Computed values

Crystal; Space group; Case; Functional; DOS within ~0.4 eV of EF [states/eV per atom]
GeLa2SiTiZr; P2221; 1/1 superlattice; PBEsol; 1.210